Within DFT-PBEsol, monoclinic (P21/c) Hf0.5Zr0.5O2 with Ge on 3.12% of the cation sites and Ce on 3.12% of the cation sites (stress-free, one quasi-random Hf15Zr15GeCeO64 cell) is found to have an εr^S (static, mean) of 19.9, a minimum principal value of the static relative permittivity tensor at fixed strain of 16.7, a middle principal static relative permittivity at fixed strain of 20.3 and a largest principal static relative permittivity ε^S of 22.7.

the 1st intermediate of aq. Si-O cleavage by H3PO4 (Si(OH)2F-OSi(OH)3, cluster model for SiO2) (no further explicit waters, etchant at 1 mol/L, associative path; at this point: adduct) was studied in B3LYP-D4/C-PCM, where its Si–O(leaving group) distance equals 1.645 Å.

Within r²SCAN with semicore states, a Zn atom (bonded to 4 O at 1.91 to 2.31 Å) in amorphous Ga-Zn oxide (Ga:Zn = 1:1) (defect-free, quenched sample 3) (remark: such values missed their lab check; a learned potential made the glass) is found to have a QCC C_Q for Zn-67 of 37.2 MHz.

Within PBEsol on r²SCAN+rVV10 geometries, a free-standing (001) film of 6 cation layers cut from polar orthorhombic (Pca21) ZrO2 (polar axis c, 1×2 cell, with 2 × (OH⁻ added on the positive face and H⁺ added on the negative face), doped with 1 Hf for Zr per 53 Å² cell, dopants in the outermost cation layer at the polarization's negative face) (remark: the same calculation in r2SCAN+rVV10 missed its lab check) is found to have a segregation energy from the film's middle (negative if favorable) of 0.030 eV per Hf.

the gas-phase protolysis TiCpCl3 + CH3OH → Ti(CH3O)Cl3 + CpH was studied in ωB97M-V//ωB97X-D3(BJ) (remark: this method missed its lab check on activation energies; part of the path wasn't followed, so the barrier may be higher), where its enthalpy of activation at 298 K (singlet pathway, from separated reactants) equals 105.3 kJ/mol.

The reaction HF(g) → F(surface) + 1/2 H2(g) on initially bare Au(100), after adsorbing 5.9 F per nm² (1.34 nm² cell) was studied in rev-vdW-DF2//r²SCAN+rVV10 (remark: r2SCAN+rVV10 missed its lab check), where its integral reaction energy at this coverage, averaged from zero coverage equals 0.84 eV.

Within PBEsol ΔSCF on r²SCAN geometries, the H_i–Al_Si pair in zircon-type hafnium silicate (charge 0, atom: O with 1 H at 0.99 Å, 1 Al at 1.80 Å and 2 Hf at 2.20 to 2.40 Å, 1.0 Å from the defect) (remark: such values missed their lab check) is found to have a ΔBE(O 1s) vs. defect-free bulk of 1.60 eV.

Within PBEsol on HSE06 geometries, an O vacancy (charge +1; spin moment 1 μB; 0.1 Å into the amorphous Al2O3 from the interface; nearest its centre are O at 0.3 Å, Al at 1.8 Å and Zr at 2.1 Å) in a stack of a-ZrO2/a-Al2O3 stack (remark: atoms' shifts narrowly missed their lab check; one small model of the interface; atoms move off their sites; the defect has rebonded away from its first site) is found to have a defect-induced initial-state O 1s CLS of a single atom at 0.3 Å from the centre of the defect of 0.88 eV, a defect-induced initial-state Al 2p CLS of a single atom at 1.8 Å from the centre of the defect of 0.41 eV, a defect-induced initial-state Zr 3d CLS of a single atom at 2.1 Å from the centre of the defect of -0.07 eV, a defect-induced initial-state Zr 3d CLS of a single atom at 2.2 Å from the centre of the defect of 0.25 eV, a defect-induced initial-state O 1s CLS of a single atom at 2.6 Å from the centre of the defect of 0.41 eV and a defect-induced initial-state O 1s CLS of a single atom at 2.8 Å from the centre of the defect of 0.53 eV.